Calculated properties

When a surface Hf atom (bonded to 6 O, and to N of the adsorbate; 1.9 Å below the adsorbate-free surface's top heavy atom) beside the adsorbed product of the step OH* + aniline → NHPh* + H2O on hydroxylated monoclinic HfO2(-111), with 2.3 terminal OH and 2.3 bridging OH per nm² (coverage 0.76 per nm²) is calculated with PBEsol ΔSCF on r2SCAN+rVV10 geometries (remark: its lab check passed, but had no case like this; the product may have lower forms; less sure for a transition metal in a compound), the core-level Hf 4f7/2 binding-energy shift (relative to the substrate's own line) is -0.30 eV.